r²SCAN-D4/SMD//B3LYP-D4 with no outer waters predicts that the aqueous conversion of [Al(C8H4O4)(H2O)4]⁺ (octahedral, singlet, ligand bound by 2 carboxyl O) to [Al(C8H5O4)(OH)(H2O)4]⁺ (octahedral, singlet, ligand bound by 1 carboxyl O, protonated at carboxyl O) (balanced by liquid water; ligand, in any protonation state: phthalate) (remark: not checked against measurements) has a ΔG°(25 °C) of 7.5 kJ/mol. LC-ωPBE-D3(BJ)/SMD//B3LYP-D4 with no outer waters predicts that the aqueous conversion of [Co(C6H15NO3)(H2O)2]²⁺ (distorted octahedral, quartet, ligand bound by 3 alcohol OH and 1 amine N, protonated at coordinated alcohol O ×3) to [Co(C6H15NO3)(H2O)3]²⁺ (octahedral, quartet, ligand bound by 2 alcohol OH and 1 amine N, protonated at alcohol O and coordinated alcohol O ×2) (balanced by liquid water; ligand, in any protonation state: triethanolamine) (remark: not checked against measurements) has a ΔG°(25 °C) of 16.5 kJ/mol. PBE0-D3(BJ)/SMD//B3LYP-D4 with no outer waters gives the aqueous conversion of [Zr(C2H3O2)(OH)2(H2O)5]⁺ (dodecahedral, singlet, ligand bound by 1 carboxyl O) to [Zr(C2H3O2)(OH)2(H2O)2]⁺ (octahedral, singlet, ligand bound by 2 carboxyl O) (balanced by liquid water; ligand, in any protonation state: acetate) (remark: not checked against measurements) a ΔG°(25 °C) of -17.2 kJ/mol. LC-ωPBE-D3(BJ)/SMD//B3LYP-D4 with no outer waters gives the aqueous conversion of [Sn(C6H4O2)2]²⁻ (distorted seesaw, singlet, ligand bound by 4 phenolic O) to [Sn(C6H4O2)2(H2O)]²⁻ (seesaw, singlet, ligand bound by 3 phenolic O) (balanced by liquid water; ligand, in any protonation state: catecholate) (remark: not checked against measurements) a ΔG°(25 °C) of 27.2 kJ/mol.